formula  case  method  remark  ΔE_elec(triplet − singlet) [eV]
gaseous Co(CF3)(CO)3  name: tricarbonyl(trifluoromethyl)cobalt  B2GP-PLYP-D3(BJ)//ωB97X-D3(BJ)  a ground state's spin is unsure  0.80